Simulation summary

Q: What does r2SCAN give for IrPtGa2 in P4/mmm?
A: The states at the Fermi level per eV per atom of its element (Ir 5d) is 0.21, the states at the Fermi level per eV per atom of its element (Pt 5d) is 0.23, the states at the Fermi level per eV per atom of its element (Ga 4s) is 0.095 and the states at the Fermi level per eV per atom of its element (Ga 4p) is 0.14.